{"formula": "monoclinic HfO2", "sg": "P21/c", "case": "Nb on Hf's site next to S on O's site, charge +1, on the O site with 3 Hf at 2.04 to 2.14 Å, atom: Nb with 6 O at 1.93 to 2.25 Å and 1 S at 2.32 Å, part of the defect", "xc": "PBEsol ΔSCF on r2SCAN geometries", "remark": "such values missed their lab check, which had only other elements", "core-level Nb 3d binding-energy shift (relative to Nb on Hf's site at charge +1) [eV]": -0.50}